MgMnAsO6 (P-31c, trigonal)
functional: HSE06
calculated band gap: 0.16 eV

chalcopyrite CuGaTe2, geometry optimized at the r²SCAN+rVV10 level
functional: G0W0 from PBE
calculated minimum direct band gap: 1.24 eV
lab value: band gap 1.23 eV (chalcopyrite)

Zr3PdPt2In2Ga (Amm2)
functional: r2SCAN
electric field gradient Vzz at In: 4.75 ×10²¹ V/m²

MgAuZn4 (Cmcm, orthorhombic)
functional: r2SCAN
abs(CQ) for Au: 194 MHz
position of the highest-frequency peak in the gold NQR spectrum: 97.6 MHz

CrCo2Pt9 (P4/mmm, tetragonal)
functional: r2SCAN
Cr 3d PDOS at EF (states/eV/Cr atom): 1.72
Co 3d PDOS at EF (states/eV/Co atom): 0.68
Pt 5d PDOS at EF (states/eV/Pt atom): 0.96

BaAuAl (P4/nmm, tetragonal)
functional: r2SCAN
electric field gradient Vzz at Au: 6.02 ×10²¹ V/m²
Au quadrupolar asymmetry parameter ηQ: 0.00

pseudowollastonite-type BaGeO3 (C2/c), interstitial Ge
functional: r2SCAN with HSE06 band edges
remark: further charges may be stable
(0/-3) CTL above the VBM: 4.71 eV
(0/-3) CTL below the CBM: 0.70 eV

KBi4F13 (I-4), interstitial F, in the growth that favours it most
functional: r2SCAN with HSE06 band edges
energy of formation for net charge +1 with the electron chemical potential at the VBM: -0.10 eV

CaBi2O4 (C2/c, monoclinic), Pb atom occupying a Bi lattice site (PbBi), at (0.08, 0.26, 0.99), Wyckoff 8f, defect E_form minimized over allowed chemical potentials
functional: r2SCAN with HSE06 band edges
energy of formation for net charge +1 with the electron chemical potential at the VBM: 0.23 eV

Sc0.8Mg0.2O1.4/4H-SiC insulator-semiconductor interface
functional: r2SCAN with hybrid band edges
remark: a learned potential made the glass; this method failed a lab check: barrier for electrons
conduction band lineup (Sc0.8Mg0.2O1.4 measured from 4H-SiC): 0.738 eV

SrYCuSe2S (Cmcm, orthorhombic)
functional: r2SCAN + spin-orbit coupling
ni at 600 K: 1.4e+14 cm⁻³

LaIrPtP2 (P4/nmm)
functional: r2SCAN
electric field gradient Vzz at Ir: -5.74 ×10²¹ V/m²
Ir quadrupolar asymmetry parameter ηQ: 0.00

Cd3O2S (Cc, monoclinic), Mn atom occupying a Cd lattice site (MnCd), under growth conditions most conducive to the defect, on the 4a site at (0.06, 0.23, 0.51)
functional: r2SCAN with HSE06 band edges
formation energy for EF in the middle of the band gap: 0.03 eV

Ruddlesden-Popper Sr2TiO4 (I4/mmm, tetragonal), at the r2SCAN geometry
functional: G0W0 from r2SCAN
calculated minimum direct band gap: 4.08 eV

ordered ZnSe0.5S0.5 (R3m, rhombohedral), native Se interstitial (Se_i), growth conditions most conducive to defect formation
functional: r2SCAN with HSE06 band edges
formation energy for EF in the middle of the band gap: 2.33 eV

V6Au2CN (P4/mmm, tetragonal)
functional: r2SCAN
electric field gradient Vzz at Au: 2.65 ×10²¹ V/m²
Au quadrupolar asymmetry parameter ηQ: 0.83
abs(CQ) for Au: 35.0 MHz
position of the highest-frequency peak in the gold NQR spectrum: 19.4 MHz